Computed values

harmonic transition-state theory on RPBE//rev-vdW-DF2 run on the reaction cyclo[CCHCHCHCCHCHCH]* → CHCHCCHCHCHCCH* on Rh(100) finished: base-10 logarithm of the forward reaction rate constant in s⁻¹ at 200 °C = 5.6, base-10 logarithm of the forward reaction rate constant in s⁻¹ at 300 °C = 7.0, base-10 logarithm of the forward reaction rate constant in s⁻¹ at 400 °C = 7.9, lg(k_rev/s⁻¹) at 300 °C = -4.2
harmonic transition-state theory on RPBE//rev-vdW-DF2 run on RuO4(a) → RuO3(a) + O(a) on the Ru(10-15) surface with a preadsorbed silicon density of 5.9 atoms/nm², 1.35 nm² cell (remark: the barrier may be far too high, as the top wasn't joined to the reactant; no saddle, as the path falls straight to the products; may be too fast, as any rise to the separated fragments isn't counted) finished: base-10 logarithm of the forward reaction rate constant in s⁻¹ at 200 °C = 7.8, base-10 logarithm of the forward reaction rate constant in s⁻¹ at 300 °C = 8.7, base-10 logarithm of the forward reaction rate constant in s⁻¹ at 400 °C = 9.3, log10 of the reaction probability per incident gas molecule at 300 °C = 0.0
harmonic transition-state theory on RPBE//rev-vdW-DF2 run on the reaction Al(CH3)Cl* → Al(CH3)* + Cl* on Al-terminated Ni2Al3(10-11) finished: base-10 logarithm of the forward reaction rate constant in s⁻¹ at 200 °C = 12.2, base-10 logarithm of the forward reaction rate constant in s⁻¹ at 300 °C = 12.3, base-10 logarithm of the forward reaction rate constant in s⁻¹ at 400 °C = 12.3, lg(k_rev/s⁻¹) at 300 °C, site-normalised, unit coverages = 7.4
harmonic transition-state theory on RPBE//rev-vdW-DF2 run on the reaction AlH2(Me-amd)* → AlH2* + Me-amd* on Al-terminated NiAl(100), Me-amd: N,N'-dimethylacetamidinate (remark: the barrier may be far too high, as the path may not begin at the reactant's lowest pose) finished: base-10 logarithm of the forward reaction rate constant in s⁻¹ at 200 °C = 8.0, base-10 logarithm of the forward reaction rate constant in s⁻¹ at 300 °C = 9.1, base-10 logarithm of the forward reaction rate constant in s⁻¹ at 400 °C = 9.9, lg(k_rev/s⁻¹) at 300 °C, site-normalised, unit coverages = 7.3, log10 of the reaction probability per incident gas molecule at 300 °C = 0.0
harmonic transition-state theory on rev-vdW-DF2 run on CF4* dissociation to CF3* + F* at the (111) surface of platinum (remark: this method missed its lab check on barriers; the program warned about an electronic state) finished: base-10 logarithm of the forward reaction rate constant in s⁻¹ at 200 °C = -14.0, base-10 logarithm of the forward reaction rate constant in s⁻¹ at 300 °C = -9.3, base-10 logarithm of the forward reaction rate constant in s⁻¹ at 400 °C = -6.1, lg(k_rev/s⁻¹) at 300 °C, site-normalised, unit coverages = -5.4, log10 of the reaction probability per incident gas molecule at 300 °C = -22.7
harmonic transition-state theory on r2SCAN+rVV10//rev-vdW-DF2 run on reaction AlH(hfac)* → Al(hfac)* + H* on Al/Cu-terminated θ-CuAl2(101), hfac: hexafluoroacetylacetonate (remark: the same calculation in rev-vdW-DF2 missed its lab check on barriers) finished: base-10 logarithm of the forward reaction rate constant in s⁻¹ at 200 °C = 6.9, base-10 logarithm of the forward reaction rate constant in s⁻¹ at 300 °C = 8.1, base-10 logarithm of the forward reaction rate constant in s⁻¹ at 400 °C = 8.9, lg(k_rev/s⁻¹) at 300 °C, site-normalised, unit coverages = 7.4
harmonic transition-state theory on r2SCAN+rVV10//rev-vdW-DF2 run on reaction H2* → 2 H* on Ni/Si-terminated NiSi(010) (axes b < a < c) (remark: the same calculation in rev-vdW-DF2 missed its lab check on barriers) finished: base-10 logarithm of the forward reaction rate constant in s⁻¹ at 200 °C = 10.0, base-10 logarithm of the forward reaction rate constant in s⁻¹ at 300 °C = 10.5, base-10 logarithm of the forward reaction rate constant in s⁻¹ at 400 °C = 10.8, lg(k_rev/s⁻¹) at 300 °C, site-normalised, unit coverages = 2.0, log10 of the reaction probability per incident gas molecule at 300 °C = -2.8
harmonic transition-state theory on rev-vdW-DF2 run on the reaction SiH4* + F* → SiH3* + HF* on Si-terminated MnP-type RhSi(011) (axes b < a < c) precovered with 10.1 F per nm², 1.58 nm² cell (remark: this method missed its lab check on clean surfaces' barriers; the surface itself rearranges; the layer rearranges into a lower form than its reference; an adsorbed state may be short-lived; it may split as it lands; the layer has a lower arrangement that the search missed; the barrier may be too high, as the path starts above the reactants' lowest state; may include a further rebuilding of the surface) finished: log10 k_fwd (s⁻¹ per site, unit coverages) at 200 °C = -11.0, log10 k_fwd (s⁻¹ per site, unit coverages) at 300 °C = -6.8, log10 k_fwd (s⁻¹ per site, unit coverages) at 400 °C = -3.9
harmonic transition-state theory on rev-vdW-DF2 run on AlCl* dissociation to Al* + Cl* on O-precovered (8.9 nm⁻²) Al/Rh-terminated RhAl(110), 1.01 nm² cell (remark: this method missed its lab check on clean surfaces' barriers; the surface itself rearranges; the layer rearranges into a higher form than its reference, and a lower one may exist; the saddle has no imaginary mode on a rigid slab; may include a further rebuilding of the surface) finished: base-10 logarithm of the forward reaction rate constant in s⁻¹ at 200 °C = -3.0, base-10 logarithm of the forward reaction rate constant in s⁻¹ at 300 °C = -0.3, base-10 logarithm of the forward reaction rate constant in s⁻¹ at 400 °C = 1.6
harmonic transition-state theory on rev-vdW-DF2 run on SiI3CH2CHCH2(a) → CH2CHCH2(a) + SiI3(a), CoSi2(110), Co/Si termination (remark: this method missed its lab check on barriers) finished: base-10 logarithm of the forward reaction rate constant in s⁻¹ at 200 °C = 1.9, base-10 logarithm of the forward reaction rate constant in s⁻¹ at 300 °C = 4.0, base-10 logarithm of the forward reaction rate constant in s⁻¹ at 400 °C = 5.5, lg(k_rev/s⁻¹) at 300 °C, site-normalised, unit coverages = -4.6, log10 of the reaction probability per incident gas molecule at 300 °C = -1.6
harmonic transition-state theory on rev-vdW-DF2 run on bond-breaking step that turns adsorbed Hf(NH3)Br into adsorbed Hf(NH2)Br plus hydrogen adatom on Hf/N-terminated HfN(100) (remark: this method missed its lab check on barriers; the barrier may be too low, as DFT didn't follow the whole path) finished: base-10 logarithm of the forward reaction rate constant in s⁻¹ at 200 °C = 10.3, base-10 logarithm of the forward reaction rate constant in s⁻¹ at 300 °C = 10.6, base-10 logarithm of the forward reaction rate constant in s⁻¹ at 400 °C = 10.8, lg(k_rev/s⁻¹) at 300 °C, site-normalised, unit coverages = -5.2
harmonic transition-state theory on r2SCAN+rVV10//rev-vdW-DF2 run on MeCp–SiCl bond breaking, cyclo[C(CH3)(SiCl)CHCHCHCH]* → (MeCp)* + SiCl*, on Si-terminated HfSi (210) (lattice parameters b < c < a) (remark: the same calculation in rev-vdW-DF2 missed its lab check on barriers; a lower path, on which other bonds change too, may exist) finished: base-10 logarithm of the forward reaction rate constant in s⁻¹ at 200 °C = 5.1, base-10 logarithm of the forward reaction rate constant in s⁻¹ at 300 °C = 6.5, base-10 logarithm of the forward reaction rate constant in s⁻¹ at 400 °C = 7.5, lg(k_rev/s⁻¹) at 300 °C, site-normalised, unit coverages = 4.2
harmonic transition-state theory on rev-vdW-DF2 run on the reaction MoO(acac)2* → Mo(acac)2* + O* on Mo(111), acac: acetylacetonate (remark: this method missed its lab check on barriers) finished: base-10 logarithm of the forward reaction rate constant in s⁻¹ at 200 °C = 6.0, base-10 logarithm of the forward reaction rate constant in s⁻¹ at 300 °C = 7.2, base-10 logarithm of the forward reaction rate constant in s⁻¹ at 400 °C = 8.0, lg(k_rev/s⁻¹) at 300 °C, site-normalised, unit coverages = 6.6
harmonic transition-state theory on r2SCAN+rVV10//rev-vdW-DF2 run on elementary step Ni(CH2CHCH2)2* → Ni(CH2CHCH2)* + CH2CHCH2* over the Si termination of NiSi2(111) in the presence of preadsorbed chlorine (7.8 atoms/nm²), 1.15 nm² cell (remark: the same calculation in rev-vdW-DF2 missed its lab check on clean surfaces' barriers; it may split as it lands; the surface itself rearranges; the layer rearranges into a higher form than its reference, and a lower one may exist; may be too fast, as any rise to the separated fragments isn't counted) finished: base-10 logarithm of the forward reaction rate constant in s⁻¹ at 200 °C = -0.2, base-10 logarithm of the forward reaction rate constant in s⁻¹ at 300 °C = 1.8, base-10 logarithm of the forward reaction rate constant in s⁻¹ at 400 °C = 3.1
harmonic transition-state theory on optB88-vdW//rev-vdW-DF2 run on reaction IrCp(CO)* → Ir(Cp)* + CO* on Ir(211) (remark: the same calculation in rev-vdW-DF2 missed its lab check on barriers; an adsorbate's ring lies on the surface, and has nearly left its metal) finished: base-10 logarithm of the forward reaction rate constant in s⁻¹ at 200 °C = 7.2, base-10 logarithm of the forward reaction rate constant in s⁻¹ at 300 °C = 8.3, base-10 logarithm of the forward reaction rate constant in s⁻¹ at 400 °C = 9.0
harmonic transition-state theory on r2SCAN+rVV10//rev-vdW-DF2 run on SiH3Cl* → SiH2Cl* + H* on Si-terminated NbSi2(10-12) with 13.7 Si/nm² preadsorbed, 1.53 nm² cell (remark: the same calculation in rev-vdW-DF2 missed its lab check on clean surfaces' barriers; the layer has a lower arrangement that the search missed) finished: base-10 logarithm of the forward reaction rate constant in s⁻¹ at 200 °C = 6.8, base-10 logarithm of the forward reaction rate constant in s⁻¹ at 300 °C = 7.6, base-10 logarithm of the forward reaction rate constant in s⁻¹ at 400 °C = 8.1, log10 of the reaction probability per incident gas molecule at 300 °C = -4.3